Calculated properties

α-aluminum(III) oxide, ($\mathrm{V_{Al}}$ + $\mathrm{C_{Al}}$) complex, charge +1, spin 3/2, about C1 symmetry, nucleus: O with 4 Al at 1.86 to 2.04 Å, 9.98 Å from the atom with the most spin | HSE (remark: a state with opposed spins is lower; the ground state is unsure) | p-orbital spin population in the atom's PAW sphere 0.120 electrons
amorphous In-Zn-O with In:Zn = 2:1, In atom (bonded to 5 O; 3.28 Å from the defect) at interstitial H (charge +1; as a hydroxyl; nearest metals Zn at 2.3 Å, Zn at 2.4 Å, In at 2.7 Å, Zn at 2.9 Å and In at 2.9 Å) | r²SCAN (remark: not checked against measurements; a learned potential made the glass; without the cell's charged background, about 0.2 eV higher per unit of positive charge; with the core hole its sign may differ) | ΔE$_B$(In 1s, initial state) with respect to the pristine-film In average -0.50 eV | initial-state In 1s core-level binding energy shift relative to the same atom in the defect-free structure 0.07 eV
SiO$_2$ on Si$_{0.75}$Ge$_{0.25}$(110) strained to the silicon lattice, Si dangling bond (backed by three Si, a centre of the Pb family) near the interface, 0.9 Å into the Si0.75Ge0.25 from interface 1, total charge 0, reaction: Si• + HCl → Si-Cl + H | HISS (remark: one path at one site in one model; not checked against measurements) | reaction energy for infinitely separated reactants and products 0.71 eV
platinum (Pt) [Fm-3m], He interstitial at the (111) coherent twin boundary | PBEsol on r2SCAN geometries (remark: not checked against measurements) | defect–fault interaction energy at the energetically preferred fault site, negative if attractive -0.473 eV
alpha-quartz GeO2 [P3121], interstitial Ar | HSE (remark: the carriers may be the host's own; a lower state may be missing; the guest may have taken a host atom's site; the host's gap may be too narrow; this method missed its lab check) | transition level ε(2+/0) measured from the VBM 1.25 eV | transition level ε(2+/0) measured down from the CBM 4.33 eV
Bi_i in amorphous Ru$_{50}$Ta$_{50}$, seeded in the largest open-volume sites and relaxed, site-averaged | RPBE on r2SCAN geometries (remark: not checked against measurements; a learned potential made the glass) | formation energy in the Bi-rich limit (bulk Bi reference) 2.37 eV
cobalt monosilicide (CoSi) [P2$_1$3], V_Si–Br complex, Br coordination: 7 Co + 6 Si | r²SCAN | smallest ħω of the three localized Br modes in a rigid host lattice 23 meV | Br vibrational energy ħω (middle of three modes, frozen host lattice) 23 meV | highest Br vibrational frequency ħω in the rigid-lattice approximation 25 meV
Si(100)-2×1 fully covered by Br-Si-Si-Br dimers, recoil ejection of Si from the surface, outward kick perpendicular to the surface on the Si atom (4 Si-Si surface bonds, 3.31 Å below the top atom), 1.18 nm² supercell at 0 K, one trajectory after 17.93 eV recoil | r2SCAN molecular dynamics | Si kinetic energy perpendicular to the surface at 44.91 fs 3.45 eV | Si kinetic energy perpendicular to the surface at 55.17 fs 3.55 eV | Si kinetic energy perpendicular to the surface at 65.16 fs 3.29 eV | Si kinetic energy perpendicular to the surface at 75.88 fs 2.74 eV | Si kinetic energy perpendicular to the surface at 87.8 fs 2.21 eV | Si kinetic energy perpendicular to the surface at 100.85 fs 1.89 eV
Ga$_2$O$_3$ with an amorphous structure, O atom (bonded to 3 Ga; 2.70 Å from the defect) at an O vacancy with one H 2.5 Å away (charge -1; as H on metal; the missing O was bonded to 3 Ga; the metals nearest to the vacant site are Ga at 1.1 Å, Ga at 1.6 Å, Ga at 2.5 Å, Ga at 3.1 Å and Ga at 3.4 Å) | r²SCAN (remark: not checked against measurements; a learned potential made the glass; metals trap two of the electrons; without the cell's charged background, about 0.2 eV higher per unit of positive charge; with the core hole its sign may differ) | ΔE$_B$(O 1s, initial state) with respect to the pristine-film O average 0.16 eV | initial-state O 1s core-level binding energy shift relative to the same atom in the defect-free structure 0.04 eV
pentatitanium trisilicide (Ti$_5$Si$_3$) [P6$_3$/mcm], vacancy-mediated migration of Zr, Ti-site species + V_Ti pair, chemical-potential range cut off by elemental precipitation or spontaneous vacancies, stability against other compounds not imposed | PBEsol on r2SCAN geometries (remark: the same calculation in r2SCAN missed its lab check; a structure wasn't relaxed in its final electronic state; diffusion in real samples may be far faster) | activation energy of diffusion with equilibrium vacancies, Ti-rich 5.88 eV | activation energy of diffusion with equilibrium vacancies, Si-rich 4.54 eV
β-Si3N4 [P63/m], C on Si's site next to Ti on Si's site, net spin 1 μB at charge -1 and 0 μB at charge -2, in a metastable form at charge -2 | HISS (remark: it has rearranged away from the named sites; this method missed its lab check) | transition level ε(-/2-) measured from the VBM 5.22 eV | transition level ε(-/2-) measured down from the CBM 1.40 eV
otherwise bare β2(2×4)-reconstructed GaAs(001) surface, reaction PH3(g) + CH3* → PH2* + CH4(g) (exchange with a surface group; the molecule's H atom bonds to the surface group's C atom, and the rest of the molecule stays on the surface) at a surface Ga atom at the trench's edge, As-H at a neighbouring site, 2.55 nm² periodic surface cell | ωB97M-V//r2SCAN+rVV10 (remark: not checked against measurements) | activation energy from the adsorbed state 1.59 eV | E$_{TS}$ relative to separated reactants 0.80 eV | reverse activation energy from the adsorbed products 1.20 eV
tungsten hemicarbide (W$_2$C) [P-31m], solute Ge atoms, chemical potentials bounded by the elemental phases or spontaneous vacancy formation, competing compounds not considered | PBEsol on r2SCAN geometries (remark: the same calculation in r2SCAN missed its lab check) | equilibrium activation energy for diffusion by the W vacancy mechanism, relative to its most stable site (W-rich limit) 3.74 eV | equilibrium E$_a$ for W-vacancy-assisted diffusion from the ground-state site, C-rich 3.64 eV
Ni$_2$Al$_3$ [P-3m1], vacancy-mediated migration of La, on the Ni sublattice, in a pair with one Ni vacancy | PBEsol on r2SCAN geometries (remark: not checked against measurements; an upper bound; activation energies built on it missed their lab check) | activation energy for migration within the (001) plane 3.02 eV | upper bound on the 3D migration barrier 3.54 eV
SiO2 [P41212], α-cristobalite structure, in shear on (010) along [100], other stresses relaxed | r²SCAN (remark: past the peak, where the crystal may have given way; past the first instability in r2SCAN) | strain perpendicular to the slip plane at a shear strain of 56.9% -16.2 %
amorphous-phase Ta$_2$O$_5$, reaction Ta-O + CH3OH → Ta-OCH3 + H-O of one molecule with one Ta-O bond, reacted configuration for one typical 1.84 Å bond, starting first shell of attacked Ta: 6 O, of departing O: 2 Ta, starting angle at O 145° | r2SCAN+rVV10 (remark: a learned potential made the glass; other bonds change too; the attacked bond doesn't fully break) | QTAIM charge of the attacked Ta center 2.97 e | partial charge (Bader) on the leaving O -1.28 e | Bader charge q of the O from the incoming molecule -1.17 e | Bader effective charge of the H atom that undergoes transfer 0.66 e
Cu3Al [Pmmn], interstitial C next to a vacancy of Cu, vacancy on the 2b Cu site, with the a axis shorter than b | r²SCAN (remark: not checked against measurements; a lower pair with a displaced host atom isn't counted) | E$_f$ − E$_f$,min for C sites, Cu-rich limit bounded by zero native defect formation energy 0.91 eV | E$_f$ − E$_f$,min for C sites, Al-rich limit bounded by zero native defect formation energy 0.72 eV | formation energy above that of the most favorable C site, for chemical potentials at the middle of their allowed range 0.82 eV
oxygen vacancy near the a-ZrO$_2$/a-SiO$_2$ interface, 1.2 Å from interface 1 on the amorphous ZrO$_2$ side | r²SCAN (remark: one site in one model; one charge is only metastable; the glass itself may hold the carrier; the defect moves or rebonds away from this site; a lower structure may be missing; the same calculation in HSE06 missed its lab check) | trap energy E$_T$ − E$_V$ for the +2/+1 transition, with respect to the a-ZrO$_2$ valence band 4.37 eV
amorphous phase of In-Ga-Zn-O with 2:3:1 cation stoichiometry, O atom (bonded to 2 In and 2 Ga; 2.87 Å from the defect) at interstitial H (charge -1; as a hydroxyl; nearest metals Zn at 2.2 Å, In at 2.4 Å, In at 2.6 Å, In at 2.8 Å and Ga at 3.3 Å) | LAK on r2SCAN geometries (remark: such values missed their lab check; a learned potential made the glass; metals trap two of the electrons, and in HSE06 such forms are almost never as stable as charge +1) | ¹⁷O quadrupolar coupling constant C_Q 2.35 MHz
the sublimation Cu3(C4H2F3N2)3(s) → Cu3(C4H2F3N2)3(g) (C4H2F3N2 has SMILES FC(F)(F)c1cc[n-]n1), molecular crystal, space group P21/c, 8 formula units per primitive cell | r2SCAN-D4//rev-vdW-DF2 (remark: the same calculation in rev-vdW-DF2 missed its lab check on differences between like compounds) | static-lattice sublimation energy 177.9 kJ mol⁻¹ | sublimation enthalpy at 298 K from the static energy with a −2RT correction 173.0 kJ mol⁻¹ | D4 vdW part of the vibrationless sublimation energy 94.8 kJ mol⁻¹
reactant complex of the gas-phase abstraction Ir(Me-amd)(CO)2 + H → Ir(CH3NC(CH3)NCH2)(CO)2 + H2, doublet; Me-amd: N,N'-dimethylacetamidinate | ωB97M-V//ωB97X-D3(BJ) (remark: not checked against measurements) | relative enthalpy ΔH at 298 K (isolated reactants taken as zero) -140.4 kJ mol⁻¹
clean (110) surface of tungsten, one impact of a neutral 50 eV Ar atom, launched straight down at a 0 K slab, toward a spot 0.1 Å from the middle of the widest space between top atoms, on a line 1.57 Å from one top W and 1.73 Å from a second, depths counted down from the highest host atom, negative values lying above it | r2SCAN molecular dynamics (remark: one trajectory, not a mean) | depth of the incident particle at 0.8 fs -3.97 Å | depth of the incident particle at 5 fs -3.32 Å | depth of the incident particle at 9.2 fs -2.67 Å | depth of the incident particle at 13.4 fs -2.02 Å | depth of the incident particle at 17.8 fs -1.37 Å | depth of the incident particle at 22.4 fs -0.73 Å
amorphous Al2O3 between TiN(001) electrodes, Ti atom (bonded to 1 O at 1.97 Å and 5 N at 2.05 to 2.21 Å; bonded to the added O; in the electrode's outer plane) at interstitial O (1.9 Å into the amorphous Al2O3 from the electrode's outer plane) in a stack | r2SCAN ΔSCF (remark: atoms' shifts narrowly missed their lab check; one small model of the interface; the stack has a lower, rebuilt form; includes a wider rearrangement of the stack) | XPS binding-energy shift of Ti 2p from the same atom's defect-free value 0.29 eV
shorted FeCAP made of (001)-oriented Pca21 Hf$_{0.5}$Zr$_{0.5}$O$_2$ and (111)-oriented, titanium-terminated TiN electrodes, 8 cation planes thick, ordered alloy, rock-salt TiN strained to fit the film, abrupt single-domain model, polarization counted from cubic fluorite, with 1/2 O removed for each outermost cation at its top interface | RPBE on r2SCAN+rVV10 geometries (remark: not checked against measurements; such voltages were far off in lab checks, mostly with the wrong sign) | top-minus-bottom electron barrier asymmetry at D = 0, expressed as a voltage 0.09 V